{"formula": "low-density amorphous InGaZnO₄ (5.53 g/cm³)", "case": "In atom (bonded to 5 O; 3.76 Å from the defect) at interstitial H (charge -1; as H on metal; nearest metals Ga at 1.5 Å, Ga at 2.5 Å, Zn at 2.8 Å, Ga at 3.3 Å and Ga at 3.4 Å)", "xc": "LAK on r2SCAN geometries", "remark": "such values missed their lab check, which had only other elements; a learned potential made the glass; usually not the lowest form at this charge; includes a lasting rearrangement of the glass", "quadrupole coupling C_Q of ¹¹⁵In [MHz]": 165}
{"formula": "monoclinic HfO2", "sg": "P21/c", "case": "interstitial W, charge -3, spin 1/2, about C1 symmetry, nucleus: Hf with 7 O at 2.10 to 2.27 Å and 1 W at 2.57 Å, 2.57 Å from the atom with the most spin", "xc": "DD-PBE0 on HSE06 geometries", "remark": "hardly checked against measurements for such a metal; this charge is never the stable one; the isotropic part lacks core polarization", "isotropic ¹⁷⁷Hf hyperfine coupling a [MHz]": 42.0, "axial ¹⁷⁷Hf hyperfine coupling b (A∥ = a + 2b) [MHz]": 6.55}
{"formula": "Pca2_1 ZrO₂ (101) slab in vacuum (8 cation layers)", "case": "c is the polar axis, positive surface N-doped and negative surface F-doped, each on 1 of its O sites per 37 Å² cell", "xc": "r2SCAN+rVV10", "remark": "not checked against measurements", "change from the bulk in the spacing between cation layers 7 and 8 (counted from the polarization's positive face) [%]": -9.6}
{"formula": "β-Si₃N₄(101̄0) with mixed NH₂ (4.5 per nm²) and NH (4.5 per nm²) termination", "case": "reaction NH2* + H2S → SH* + NH3 (surface group's replacement), 1.32 nm² slab cell", "xc": "RPBE//r2SCAN+rVV10", "remark": "not checked against measurements", "activation barrier (from an intermediate) [eV]": 1.05, "transition-state energy (relative to the separated reactants) [eV]": 1.05, "reverse barrier (from the adsorbed products) [eV]": 0.85, "overall barrier (largest rise from any state to a later one, desorption included) [eV]": 1.05}